Q: What does r2SCAN+rVV10 give for a cluster of 3 Cu atoms on Si(111) with each top Si atom bonded to one CH3 (most stable structure that is 3D or stands on the surface) (remark: may include a change of the surface itself)?
A: The shortest Cu-Cu distance in the cluster is 2.27 Å, the minimum distance to surface H atoms is 1.88 Å, the net Bader charge of the cluster is 0.00 e, the cluster-projected net spin moment, Hirshfeld scheme is 0.9 μ_B and the cluster adhesion energy referenced to the unrelaxed gas-phase cluster in its supported shape (positive means bound) is 1.01 eV.

Task: estimate the r2SCAN + T-matrix and Boltzmann transport result for Hf on In's site in ZnInGaO4 [R3m] (ordered model, charge +1, no free-carrier scattering, 1e20 defects/cm³) (remark: this method missed its lab check on dopants that give free carriers; the defect's scattering is probably a little low; the real, disordered material conducts heat much less well).
Answer: average phonon-defect scattering rate at 0.5 THz 0.0083 ns⁻¹, average phonon-defect scattering rate at 1 THz 0.20 ns⁻¹, average phonon-defect scattering rate at 1.5 THz 3.2 ns⁻¹, average phonon-defect scattering rate at 2 THz 1.9 ns⁻¹, average phonon-defect scattering rate at 3 THz 42 ns⁻¹ and average phonon-defect scattering rate at 4 THz 49 ns⁻¹

Q: What does transition-state theory on rev-vdW-DF2//r2SCAN+rVV10 give for the reaction O-H* + TiBr4 → O-TiBr3* + HBr on amorphous SiO2 with a methylated surface, used as a model of SiOCH, having 2.8 Si-CH3 and 1.4 OH per square nanometer (A = 1.45 nm², P = 10 Pa) (remark: this method missed its lab check on sticking probabilities; one patch of a glass that a learned potential made; the slab may have a lower form)?
A: The log10 of the net turnover frequency in s⁻¹ at 150 °C, neglecting competing reactions is -0.4, the log10 of the net turnover frequency in s⁻¹ at 250 °C, neglecting competing reactions is -0.5, the log10 of the net turnover frequency in s⁻¹ at 350 °C, neglecting competing reactions is -0.5 and the log10 of the net turnover frequency in s⁻¹ at 450 °C, neglecting competing reactions is -0.5.

Task: estimate the r2SCAN ΔSCF on r2SCAN+rVV10 geometries result for a surface F atom (bonded to Hf, and to Mo of the adsorbate; 0.6 Å below the adsorbate-free surface's top heavy atom) beside intact adsorbed MoO2Cl2 on fluorinated monoclinic HfO2(-111), with 18.3 F per nm² (coverage 0.76 per nm²) (remark: its lab check passed, but had no case like this; the surface is metastable, as it has a lower form; a bond of the surface opens).
Answer: fluorine 1s ionisation energy referred to the adsorbate-free surface's vacuum level after calibration against a single measured line 691.83 eV

Task: estimate the hybrid DFT (HSE06) result for Cl on S's site beside a vacancy of S in the same plane in free-standing monolayer 2H-MoS2 (remark: not checked against measurements).
Answer: neutral formation energy from Cl2 gas and α-S 3.63 eV

Task: estimate the LAK on r2SCAN geometries result for a Ga atom (bonded to 5 O at 1.89 to 2.04 Å) (the lower in coupling of 2 such) in Ga2O3 with an amorphous structure (quenched, defect-free, sample ID 3) (remark: such values missed their lab check; a learned potential made the glass).
Answer: ⁷¹Ga NMR quadrupolar coupling parameter C_Q 17.0 MHz

Task: estimate the PBE0-D3(BJ)//ωB97X-D3(BJ) result for gaseous RuH2Cl2 (name: dichlorodihydridoruthenium) (remark: not checked against measurements).
Answer: vertical ionisation energy (VIE) 9.94 eV, adiabatic ionization potential with rearrangement of the cation 9.05 eV, EA_v 2.33 eV, adiabatic EA 2.56 eV and anion vertical detachment energy 2.82 eV

Q: What does hybrid DFT (HSE06) give for a substitutional Au impurity at the In site in indium arsenide (InAs)?
A: The Au–As nearest-neighbour bond length for charge 0 is 2.50 Å and the off-centre displacement of the Au atom at charge 0 is 0.05 Å.

Task: estimate the optB88-vdW//rev-vdW-DF2 result for NH3(ads) on Ru(10-15) (remark: the same calculation in rev-vdW-DF2 missed its lab check on binding energies).
Answer: free energy of adsorption with harmonic vibrational contributions at 200 °C and 10 Pa -0.23 eV, free energy of adsorption with harmonic vibrational contributions at 300 °C and 10 Pa -0.01 eV and free energy of adsorption with harmonic vibrational contributions at 400 °C and 10 Pa 0.20 eV

Task: estimate the r2SCAN+rVV10 result for the reaction H2O(g) → OH* + H* (dissociative adsorption) at neighbouring atoms of two dimers in one row (bare Ge and bare Ge) on clean Si(001)-(2×1) (2.36 nm² simulation cell) (remark: not checked against measurements; a state with two lone dangling bonds may have a lower, spin-polarized form).
Answer: reaction energy from separated reactants to product -1.18 eV

Q: What does PBE0-D3(BJ)//ωB97X-D3(BJ) give for the gas-phase ligand exchange TaCl5 + SiH3N(CH3)2 → Ta(N(CH3)2)Cl4 + SiH3Cl (remark: not checked against measurements)?
A: The 298 K activation enthalpy for the singlet channel measured from the separated-reactant asymptote is 10.2 kJ/mol.

Q: What does HISS give for interstitial H atom in the vicinity of the a-HfO2/a-Al2O3 interface (site in a-Al2O3 at 0.8 Å from interface no. 2, bound to 1 O in the +1 state and to 2 Hf in the -1 state) (remark: one site in one model; a metastable level in HSE06; the H stays a proton, with its electrons on the stack's own atoms; not converged with the cell's size; a charge may be bound only by the small cell; the same calculation in HSE06 missed its lab check)?
A: The 0/-1 CTL referenced to the VBM of amorphous HfO2 is 2.25 eV.

Task: estimate the ωB97M-V//ωB97X-D3(BJ) result for the gas-phase dissociative electron attachment e⁻ + GaMe2(GeH3) → GaMe(GeH3) + CH3⁻ (remark: not checked against measurements).
Answer: thermochemical threshold at 0 K 3.09 eV

Q: What does DFT-PBEsol give for a substitutional Cl impurity at the As site in cubic boron arsenide (neutral defect with 2 unpaired electrons) (remark: from a small supercell, whose images affect the defect strongly)?
A: The on-site force constant of Cl along the softest direction is 2.4 eV/Å², the middle eigenvalue of the on-site force-constant matrix of Cl is 7.5 eV/Å² and the on-site IFC of Cl (stiffest axis) is 9.6 eV/Å².

Task: estimate the rev-vdW-DF2 result for the reaction SiF* + H* → HF* + Si* on Si-terminated hexagonal MoSi2(10-11) (remark: not checked against measurements).
Answer: surface reaction energy ΔE, each adsorbate in its own cell 1.53 eV

Q: What does r2SCAN+rVV10 give for a substitutional Mg impurity at the As site in monoclinic arsenic telluride (Wyckoff letter i, multiplicity 4, bonded to 6 Te, mean bond length 2.88 Å)?
A: The Mg–Te nearest-neighbour bond length for charge -1 is 2.88 Å and the off-centre displacement of the Mg atom at charge -1 is 0.06 Å.

Q: What does RPBE//rev-vdW-DF2 give for the SiF(CH3)2* fragmentation step giving SiFCH3* + CH3* on an W(110) slab?
A: The activation barrier relative to the adsorbed reactant is 0.63 eV.

Q: What does RPBE on rescaled r2SCAN geometries give for an unsupported nanowire of diameter 0.44 nm with its axis along [001], made of platinum silicide (PtSi) [Pnma, no. 62] (6 atoms per unit cell, composition Pt3Si3) (remark: partly reconstructed from the ideal cut)?
A: The Fermi-level density of states D(E_F) after broadening (E_F lying in the energy gap) is 0.0006 states/(eV atom).

Task: estimate the r2SCAN-D4//ωB97X-D3(BJ) result for gaseous InF3(SMe2) (name: (dimethyl sulfide)trifluoroindium) (remark: not checked against measurements).
Answer: vertical ionisation energy (VIE) 10.44 eV, adiabatic ionization potential (cation consists of loosely bound fragments) 9.21 eV, EA_v 0.28 eV, adiabatic EA 1.47 eV and anion vertical detachment energy 2.75 eV

Q: What does DFT (LDA) give for Al,F-codoped polar orthorhombic ZrO2 (Pca2₁) with Al on 3.12% of cation sites and F on 1.56% of anion sites (no applied stress, one SQS realization with cell contents Zr31AlO63F) (remark: not checked against measurements)?
A: The bulk modulus (Voigt–Reuss–Hill average) is 218 GPa and the modulus of rigidity (Hill average) is 106 GPa.

Task: estimate the DFT (r2SCAN) result for the Ni vacancy on Si-terminated fluorite NiSi2(311) (most stable termination, unreconstructed) (remark: not checked against measurements; its lowest form is Si vacancy plus Si on Ni's site; which defect holds an off-stoichiometry is unsure; a lower form of the defect may exist; may depend on the cell's size; this ideal face wouldn't be stable in equilibrium).
Answer: 300 °C effective formation energy referred to the bulk crystal at stoichiometry -0.54 eV

Task: estimate the r2SCAN+rVV10 result for a free-standing fluorite (Fm-3m) CeO2(110) slab with 8 cation layers (HF coverage of 2 per 42 Å² on each side) (remark: not checked against measurements; sensitive to the arrangement of H).
Answer: layer-averaged cation Bader charge (cation layer 1, numbered from the side with the higher vacuum level) 2.43 e, layer-averaged cation Bader charge (cation layer 2, numbered from the side with the higher vacuum level) 2.39 e, layer-averaged cation Bader charge (cation layer 3, numbered from the side with the higher vacuum level) 2.39 e, layer-averaged cation Bader charge (cation layer 4, numbered from the side with the higher vacuum level) 2.38 e, layer-averaged cation Bader charge (cation layer 5, numbered from the side with the higher vacuum level) 2.38 e and layer-averaged cation Bader charge (cation layer 6, numbered from the side with the higher vacuum level) 2.39 e

Q: What does HSE06-D3(BJ)//r2SCAN+rVV10 give for the reaction OH* + BuPO3H2 → O2P(OH)Bu* + H2O (BuPO3H2 = butylphosphonic acid) on amorphous MoO3 with 4.1 OH per nm² (a model of molybdenum's native oxide) (1.46 nm² cell) (remark: not checked against measurements; one patch of a glass that a learned potential made; the path is probably at a poor site)?
A: The ΔE_rxn (separated reactants → adsorbed products) is -1.41 eV, the ΔE_rxn (separated reactants → separated products) is -0.38 eV and the energy required to desorb the gaseous product is 1.03 eV.

Task: estimate the rev-vdW-DF2//r2SCAN+rVV10 result for bis(ethylcyclopentadienyl)ruthenium adsorbed on a full inhibitor layer of acetylacetone (enol) (bound by Hacac + NH2* → C5H7O2* + NH3; 3.4 per nm²) on NH2/NH-terminated amorphous Si3N4 (4.3 NH2/nm², 4.3 NH/nm²) (1.16 nm² periodic slab model) (remark: not checked against measurements; one patch of a glass that a learned potential made; the slab has a lower form).
Answer: energy change on adsorption of the intact molecule (negative if bound) -0.67 eV